Calculations on CaCdSn (space group Pnma) with r²SCAN+rVV10 yield a mean atomic volume of 26 Å³ per atom.
With DFT-r2SCAN, we obtain for Hf2TeO6 (space group #14) a mean atomic volume of 13 Å³ per atom.
With DFT-r2SCAN, we obtain for ordered Cs0.75Rb0.25Pb (space group #9) a mean atomic volume of 50 Å³ per atom.
With DFT-HSE06, we obtain for LiBi2SbO6 (space group P21/c) a mean atomic volume of 13 Å³ per atom.
Calculations on MgFe4MoO8 (space group P-1) with r²SCAN+U yield a mean atomic volume of 11 Å³ per atom.
Calculations on CuF3 (space group R-3c) with DFT-HSE06 yield a mean atomic volume of 11 Å³ per atom.
Calculations on Au2ScLu (space group #225) with DFT-PBE yield a mean atomic volume of 21 Å³ per atom.
Calculations on Cs2MnMoF6 (space group P2/c) with r²SCAN+U yield a mean atomic volume of 20 Å³ per atom.